Compound, Space group, Case, Functional, Result
Sr₃P₂As₄I₄, "P3m1, No. 156", -, GGA-PBE, density 3.888 g/cm³; mean distance to the nearest neighbour 2.668 Å; lattice constant a 6.966 Å; lattice constant c 11.51 Å; mean distance from the Sr site to its first shell of neighbours 3.471 Å
La₂Ag₃Cu₃Al₄, "Amm2, No. 38", uniaxial strain ε = +1.6% along [010], PET-OMAD-S (machine-learned potential), volume 18 Å³/atom
ZnSnO₃, "C2/m, No. 12", uniaxial strain ε = +1.5% along [001], rigid-ion Morse (force field), volume 12 Å³/atom
ordered Cd₀.₅Mg₀.₅Te, "P3m1, No. 156", -, GLLB-SC, calculated smallest direct gap 2.386 eV